With one-shot HSE06 on r²SCAN+rVV10 orbitals and geometries, we obtain for a freestanding (010)-oriented monoclinic ZrO2 (P21/c) thin film with a thickness of 6 cation layers (lattice relaxed parallel to the surface, original as-cut areas, both faces bare) (remark: not checked against measurements; the k-mesh can miss a band edge) an ionisation energy (mean of both faces) of 8.95 eV, an electron affinity (mean of both faces) of 3.70 eV and a calculated band gap (counting any surface states) of 5.25 eV.
Calculations on the gas-phase reaction ZnH(OH) → Zn + H2O with transition-state theory on ωB97M-V//PBE0-D3(BJ) (remark: not checked against measurements; the program warned about an electronic state) yield a log10 of the high-pressure rate constant in s⁻¹ (200 °C) of -17.4, a log10 of the high-pressure rate constant in s⁻¹ (300 °C) of -11.9 and a log10 of the high-pressure rate constant in s⁻¹ (400 °C) of -8.0.
Calculations on the reaction Hf* + 4 F* + 3 Al(CH3)3(g) → Hf vacancy + HfF(CH3)3(g) + 3 AlF(CH3)2(g) at a top Hf atom (originally bonded to 6 F) on HfOF2 in amorphous form (1.39 nm² surface cell) with RPBE//r²SCAN+rVV10 (remark: r2SCAN+rVV10 missed its lab check on which materials etch; one site of one small amorphous model) yield an overall reaction energy per atom removed of 1.60 eV.
Calculations on the gas-phase reaction GeH3(NEtMe) → GeH3(NHMe) + C2H4 with transition-state theory on CCSD(T)//PBE0-D3(BJ) (remark: not checked against measurements) yield a log10 of the high-pressure rate constant in s⁻¹ (200 °C) of -16.7, a log10 of the high-pressure rate constant in s⁻¹ (300 °C) of -11.5 and a log10 of the high-pressure rate constant in s⁻¹ (400 °C) of -7.8.
With rev-vdW-DF2, we obtain for HCHO adsorbate on a clean RuAl(110) substrate (intact molecule, surface coverage 1.00 nm^-2) a shortest bond from adsorbate C to surface Ru of 2.15 Å.
Calculations on ethylcyclopentadienyl adsorbates on rhodium (111) (surface cell area 1.01 nm²) with rev-vdW-DF2 (remark: a forced packing, past saturation) yield a work function (4.0 per nm²) of 3.21 eV and a mean Bader charge per adsorbate (4.0 per nm²) of -0.32 e.
With r²SCAN-D4//ωB97X-D3(BJ), we obtain for the gas-phase dissociative ionization e⁻ + IrO2I2 → IrOI2 + O⁺ + 2 e⁻ (remark: not checked against measurements) a thermochemical threshold energy at 0 K of 17.56 eV.
With rev-vdW-DF2//r²SCAN+rVV10, we obtain for the reaction Hf(NMe2)4 → C8H23HfN4* + H* (by C-H scission; Hf(NMe2)4 = tetrakis(dimethylamido)hafnium) at a full inhibitor layer of (dimethylamino)dimethyl(octyl)silane (bound by SiMe2(nOct)(NMe2) → SiC12H28N* + ½ H2; 1.3 per nm²), less one molecule per cell, on clean Cu(111) surface (1.48 nm² supercell) (remark: not checked against measurements) a transition-state energy (relative to the separated reactants) of -0.44 eV, an activation barrier (from the adsorbed state) of 0.76 eV and a reaction energy (from the separated reactants to the adsorbed products) of -0.61 eV.
With DFT-PBEsol, we obtain for a rutile TiO2 supercell (8 formula units) with 1 Si substituting for Ti ((110) film clamped to the lattice of SnO2, space group P1, the ideal rutile cell's axes a ≤ b, single domain at 0 K and fixed strain) (remark: the same calculation in r2SCAN+rVV10 missed its lab check; for one orientation of the dopants; the cell is polar, so this may be a frozen ferroelectric's response; undoped rutile TiO2 comes out much too soft) a lowest principal static permittivity of 31.2, a middle principal static permittivity of 44.6 and a highest principal static permittivity of 49.7.
Calculations on vacancy-compensated Hf-doped rocksalt Al0.67Sc0.33N (Hf on 18.8% and vacancies on 6.25% of all cation sites) (fully relaxed Al20Sc16Hf9N48 supercell, one special quasi-random structure) with r²SCAN+rVV10 yield an effective coordination number of Sc of 5.7, a mean bond length of Sc of 2.192 Å, an effective coordination number of Al of 5.5, a mean bond length of Al of 2.073 Å, an effective coordination number of Hf of 5.7 and a mean bond length of Hf of 2.161 Å.
With DFT-HSE06, we obtain for Ni adatom on a freestanding h-BN monolayer (remark: a hybrid suits the metal reservoir poorly; not checked against measurements) a formation energy when neutral (from fcc Ni) of 3.22 eV.
With harmonic transition-state theory on optB88-vdW//rev-vdW-DF2, we obtain for the elementary step cyclo-CH(SiCl)CHCHCHCH* → (Cp)* + SiCl* on the Si termination of PtSi(011) (cell axes b < a < c) (remark: the same calculation in rev-vdW-DF2 missed its lab check on barriers) a log10 of the forward rate constant in s⁻¹ (200 °C) of 6.3, a log10 of the forward rate constant in s⁻¹ (300 °C) of 7.7, a log10 of the forward rate constant in s⁻¹ (400 °C) of 8.6 and a log10 of the backward rate constant in s⁻¹ (300 °C, per site at unit coverages) of 10.9.